Computed values

We ran MS-PBEl on a thallium dopant on a gallium site in Ti₂GaC MAX phase (on 1 of 8 sublattice sites) (remark: doubtful: it includes the strain energy of another functional's geometry) and found that its energy of substitution is 0.8 eV.

We ran rVV10 on a tellurium dopant on a sulfur site in 2H-TaS₂ in P6₃/mmc, no. 194 (on 1 of 16 sublattice sites) (remark: doubtful: the cells may differ in a second way, such as a distortion that only some of them made, so their differences needn't come from the stated change) and found that its energy of substitution is 1.4 eV.

We ran PET-OMat-S (machine-learned potential) on an arsenic dopant on a tin site in tetragonal Nb1 Sn1 Ti2 in P4₂/mmc, no. 131 (on 1 of 8 sublattice sites) and found that its energy of substitution is -0.7 eV.

We ran HSE06+D3(BJ) on a bromine dopant on a fluorine site (site 6 of 6) in triclinic As2 F12 Zn1 in P-1, no. 2 (on 1 of 36 sublattice sites) (remark: doubtful: it includes the strain energy of another functional's geometry) and found that its energy of substitution is 2.6 eV.

When a sodium dopant on a potassium site in tetragonal Br1 F4 K1 in I4/mcm, no. 140 (on 1 of 4 sublattice sites) is calculated with HSE, the energy of substitution is 0.6 eV.

When an indium dopant on a molybdenum site (next to 3 Se and 3 Te) in trigonal ordered MoSe₁.₅Te₀.₅ in P3m1, no. 156 (on 1 of 8 sublattice sites) is calculated with rev-vdW-DF2, the energy of substitution is 3.6 eV.

We ran r²SCAN on a boron dopant on a carbon site (site 1 of 2) in trigonal C1 N2 Nb2 Ta1 in P3m1, no. 156 (on 1 of 8 sublattice sites) and found that its energy of substitution is 0.8 eV.

When a silicon dopant on a germanium site in tetragonal Ge2 N1 Y4 in I4/mmm, no. 139 (on 1 of 10 sublattice sites) is calculated with GGA-PBEsol, the energy of substitution is 0.4 eV.